Calculated properties

Within HSE06, Rb2Zn2O3 [C2/m] is found to have a calculated bandgap of 3.02 eV.
Within r2SCAN, VW2Ga2B4 [Immm] (remark: the magnetic order is undecided) is found to have a largest site-resolved magnetic moment of 0.27 Bohr magnetons, a saturation magnetisation μ_0M_s of 0.00 T, a Fermi-level spin polarization magnitude of 0.00 % and an energy advantage of parallel spin alignment over the best alternative arrangement of -1 meV per magnetic atom.
MgBeTe2 [Pmc21] was studied in HSE06, where its calculated bandgap equals 3.08 eV.
Within r²SCAN+rVV10, Ba2Ir9Al9 [Amm2] is found to have an E_f of -0.82 eV atom⁻¹.
Within r²SCAN+U, Ra2Fe2GeO7 [P21] is found to have a mean atomic volume of 17.1 Å³ per atom.
Mn11ScGe11O33(BO3) [P1] was studied in r²SCANh (remark: the magnetic order is undecided), where its magnetic moment equals 0.08 μB per atom.
The (110) surface of HgGaF5 [C2/c] was studied in r²SCAN+rVV10, where its surface energy equals 0.48 J/m².
Within G₀W₀@r²SCAN (with r²SCAN's spin-orbit coupling added), BiTh3N3 [C2/m] is found to have a smallest direct bandgap in single-shot GW (G₀W₀) with spin–orbit effects of 1.37 eV and a calculated energy difference between the lowest direct and fundamental quasiparticle gaps (G₀W₀ including spin–orbit coupling) of 0.53 eV.
Within r2SCAN, NiIr2Sn6 [Immm] is found to have a mean atomic volume of 21.0 Å³ per atom.
Within r2SCAN, MgZr3N4 [I4/mmm] (remark: 95% if the elements aren't told apart) is found to have a relative area of the most exposed facet family in the Wulff construction of 62 %.
LiCuSiS3 [Cc] was studied in r²SCAN+rVV10, where its calculated density equals 2.99 g/cm^3, its energy above the convex hull of competing phases equals 11 meV/atom and its cohesive energy of the solid equals 4.17 eV atom⁻¹.
The (012) surface of SrRhGa4 [Pmma] was studied in r2SCAN, where its surface energy equals 0.96 J/m².
He at an interstitial site (He_i) in Lu6Ta3C8 [P-31m] was studied in r2SCAN, where its He-induced change in net cell magnetic moment (one atom added) equals -0.91 Bohr magnetons.
ScTi2W2NiCu3 [I4mm] was studied in r²SCAN, from the Fermi surface, where its directionally averaged Drude plasma energy equals 3.54 eV.
Ca2MgSe2F2 [R-3m] was studied in r2SCAN, where its magnetic moment equals 0.00 μB per atom.
Within r2SCAN, ZrAl4C4 [P-3m1] is found to have a calculated density of 3.86 g/cm^3, an energy above the convex hull of competing phases of 20 meV/atom, a cohesive energy of the solid of 6.00 eV atom⁻¹ and a DOS at the Fermi level of 0.08 per eV per atom.
Within r2SCAN, Ga2BAs3 [P42/mnm] is found to have a G of 50 GPa and a modulus of elasticity in tension of 124 GPa.
Within HSE06, Zn2InCl5 [Fd-3m] is found to have a calculated smallest direct band-gap energy E_g,dir of 4.12 eV and a calculated band gap including spin-orbit coupling of 4.09 eV.
ZrCu5 [F-43m] was studied in r2SCAN, where its mean atomic volume equals 13.2 Å³ per atom.
Within r2SCAN, Li3Ag2AuGa6O12 [C2/m] is found to have a mean atomic volume of 10.4 Å³ per atom.
Within r2SCAN, La6Zn2O6Te2Se3 [Imm2] is found to have a calculated density of 6.17 g/cm^3, an energy above the convex hull of competing phases of 16 meV/atom and a cohesive energy of the solid of 5.73 eV atom⁻¹.
The (112) surface of Pd4AgHg3 [P4/mmm] was studied in r2SCAN, where its E_vac − E_F equals 4.56 eV.
Within HSE06, Lu2Zr2O7 [C2/m] is found to have a calculated smallest direct band-gap energy E_g,dir of 5.94 eV.
MnGa3Nb11WO36 [P1] was studied in HSE06, where its calculated bandgap equals 3.11 eV.
Ag2HgSiS4 [Pc] was studied in the study of doping limits (r²SCAN, against HSE06's band edges), where its p-type doping limit above the VBM equals 0.46 eV, its n-type Fermi-level pinning position below the conduction band edge equals 0.69 eV and its lower of the n-type and p-type doping limits equals 0.46 eV.
Ba4GeO3 [P21/m] was studied in r2SCAN, where its bulk modulus B_0 equals 50 GPa.
Within DD-RSH-CAM with spin-orbit coupling, GeSiB5 [P21/c] is found to have a calculated smallest vertical gap relative to the band gap E_g, both from DD-RSH-CAM of 0.16 eV.
Within r²SCAN+rVV10, the (11-20) surface of Zn3BeTe4 [P63mc] is found to have a surface energy of 0.42 J/m².
The (130) surface of CsPd2Rh2O8 [P42/m] was studied in r2SCAN, where its E_vac − E_F equals 5.80 eV.
Within r²SCAN+rVV10, RbAl6O2N5 [P-4m2] is found to have a magnetic moment of 0.00 μB per atom.
Li4NBr [P4/mmm] was studied in r2SCAN, where its G equals 38 GPa and its modulus of elasticity in tension equals 88 GPa.
Mg15Te4Se11 [P3m1] was studied in r2SCAN, where its electronic contribution to the dielectric constant from r2SCAN equals 4.49.